Calculated properties

Crystal, Space group, System, Method, Remark, Density of states within about 0.4 eV of the Fermi level [states/eV per atom]
Cr6Ta7, R-3m, -, N12, -, 0.914
YbPdBi, F-43m, "neutral Pd interstitial, 24-atom cell", HSE06, doubtful, 0.883
Cu2AgPd3, P4/mmm, "neutral point defect Ag_Cu, simulation box of 24 atoms", rev-vdW-DF2, -, 1.031
Sr5Ge3, I4/mcm, "point defect La_Sr (4-fold site), 10% La doping", TPSS, "doubtful: the average over energy may be far from the value at the Fermi level itself, and can even change the other way", 0.411
CuAg, P4mm, -, SOGGA, -, 0.282
IrTa, Pmma, "vanadium dopant on an iridium site (site 1 of 2), 1/12 substitution", LDA, -, 0.811
La5Si2Sb, Fmmm, -, r2SCAN+SOC, "doubtful: the cells may differ in a second way, such as a distortion that only some of them made, so their differences needn't come from the stated change", 1.118
Pd2Pt4V, C2/m, "neutral antisite vanadium on the platinum sublattice (next to 3 Pd, 8 Pt and 1 V), simulation box of 28 atoms", r2SCAN+SOC, -, 0.915